DFT results

According to DFT-r2SCAN, Si₃SrZn (I4mm, tetragonal) (remark: without LO-TO splitting) has a highest-frequency Γ mode without LO–TO splitting of 351 cm^-1. At the PET-OMat-S (machine-learned potential) level, AsGaInP (P4̄m2, tetragonal) (-2.4% (110) biaxial strain) shows a volume per atom of 24.4 Å^3/atom. At the DFT-PBEsol level, L12 LuAl3 (Pm-3m) shows a lowest q = 0 optical phonon frequency ν_opt (minus sign if imaginary) of 184.0 cm^-1. At the DFT-PBE level, LiCuH2 (P4/mmm) shows a ΔEf of -0.09 eV per atom. At the DFT (LDA) level, RuSi2 (Fm-3m) shows an electronic density of states near the Fermi level (within about 0.2 eV) of 0.730 states/eV per atom and an average Fermi velocity of 5.668 10⁵ m/s. According to PBE0@PBE, BiBrGa₂ (R3m, rhombohedral) has a computed VBM–CBM gap of 1.59 eV. According to PBE+D3(BJ), MoReTe₄ (P6̄m2, hexagonal) has a lattice parameter along the a axis of 3.536 Å, a lattice parameter c of 13.41 Å, a ρ of 9.062 g/cm3 and an average nearest-neighbor distance of 2.706 Å. At the SevenNet-0 (machine-learned potential) level, Al₃Co₂Mn₃ (P6̄m2, hexagonal) shows a lowest q = 0 optical phonon frequency ν_opt (minus sign if imaginary) of -84.61 cm^-1. At the DFT-PBEsol level, WHf2SiO8 (Pm) shows an electronic density of states near the Fermi level (within about 0.4 eV) of 0.237 states/eV per atom. At the DFT-PBE level, AlHfN₃Ru₃ (P6̄m2, hexagonal) shows an electronic density of states near the Fermi level (within about 0.4 eV) of 0.466 states/eV per atom. According to DFT-PBEsol, MoN₂V (P6̄m2, hexagonal) has an electronic density of states near the Fermi level (within about 0.2 eV) of 0.390 states/eV per atom and an average Fermi velocity of 3.761 10⁵ m/s. At the DFT-r2SCAN level, Al₃Ga₂In₃P₈ (Cm, monoclinic) (+1.5% (001) biaxial strain) shows a volume per atom of 22.7 Å^3/atom. At the Stillinger-Weber (force field) level, ordered Cd₀.₅Hg₀.₅Te (Cm, monoclinic) shows a volume per atom of 33.8 Å^3/atom. According to DFT-HSE06, LaFe3B4O12 (R32) (+1.5% biaxial strain in the (0001) plane) (remark: not the ground state) has a computed VBM–CBM gap of 3.32 eV. At the DFT-PBEsol level, a sheet of Cd2PCl (+1.6% uniaxial strain in its plane, at right angles to a shortest lattice vector) (remark: doubtful) shows an electron work function of 4.66 eV. According to HSE06@PBE, TlNaPb2I6 (P4/mmm) has a computed lowest direct band-gap energy E_dir of 1.788 eV. According to DFT-PBEsol, O₆Pb₂SnZr (P4mm, tetragonal) ([001] axis strained uniaxially by -1.2%) has a lattice parameter along the a axis of 5.814 Å, a lattice parameter c of 4.137 Å, a ρ of 8.554 g/cm3, an average nearest-neighbor distance of 2.137 Å, a distance from zirconium to the closest atom in its first coordination shell of 1.981 Å and a maximum first-shell bond length around zirconium of 2.156 Å. At the DFT-r2SCAN level, AlAs₄In₄Sb (Cm, monoclinic) shows an effective mass of electrons of 0.03 mₑ. According to rev-vdW-DF2, ordered GeS₀.₅Se₁.₅ (P3m1, trigonal) has a volume per atom of 22.6 Å^3/atom. At the DFT-PBEsol level, AlCuO₆Ti₂ (R3, rhombohedral) (-1.2% (0001) biaxial strain) (remark: without LO-TO splitting) shows a highest-frequency Γ mode without LO–TO splitting of 724 cm^-1. According to rigid-ion Morse (force field), Al₂BaO₆Zr (R32, rhombohedral) (remark: without LO-TO splitting) has a highest-frequency Γ mode without LO–TO splitting of 866 cm^-1. According to optB88-vdW, 4H-Ag (P6₃/mmc, hexagonal) has an electronic density of states near the Fermi level (within about 0.2 eV) of 0.282 states/eV per atom, an average Fermi velocity of 13.85 10⁵ m/s and a ΔE relative to R3̄m of 0.63 meV atom⁻¹. At the GFN1-xTB (tight binding) level, C₄Si₃Ti (R3m, rhombohedral) shows a lowest q = 0 optical phonon frequency ν_opt (minus sign if imaginary) of 112.4 cm^-1. At the DFT-PBEsol level, FeNiP2S6 (C2) shows an electronic density of states near the Fermi level (within about 0.2 eV) of 0.431 states/eV per atom, a spin polarization around the Fermi energy of -77.18 % and a maximum site-projected spin moment of 3.052 μB.